Calculated properties

| Formula | Space group | Case | Functional | Remark | Result |
|---|---|---|---|---|---|
| Pb3GeO5 | P21 | holes | r2SCAN+SOC | - | thermopower S with 1e+18 carriers/cm³ at 900 K 748 μV K⁻¹; thermopower S with 1e+19 carriers/cm³ at 900 K 550 μV K⁻¹; thermopower S with 1e+20 carriers/cm³ at 900 K 353 μV K⁻¹; thermopower S with 1e+21 carriers/cm³ at 900 K 166 μV K⁻¹ |
| W$_6$PCl$_{17}$ | C2, No. 5 | at T = 300 K | r2SCAN+U+rVV10 | - | 50% thermal conductivity accumulation frequency 20 1/cm; 90% thermal conductivity accumulation frequency 47 1/cm |
| Ag$_2$MgSnTe$_4$ | I-4, No. 82 | n-type carriers | HSE06+SOC | - | thermopower S with 1e+18 carriers/cm³ at 600 K -454 μV K⁻¹; thermopower S with 1e+19 carriers/cm³ at 600 K -275 μV K⁻¹; thermopower S with 1e+20 carriers/cm³ at 600 K -136 μV K⁻¹; thermopower S with 1e+21 carriers/cm³ at 600 K -51 μV K⁻¹ |
| CrOCl | Pmmn | - | r2SCAN+U+rVV10 | without LO-TO splitting | maximum zone-center phonon frequency (no LO-TO splitting) 632 1/cm |